First-principles data

Within r2SCAN, Sr2Pd12Ge7 [P-6] is found to have a mean Sr Bader volume of 17.3 Å³, a mean Pd Bader volume of 17.9 Å³ and a mean Ge Bader volume of 15.4 Å³.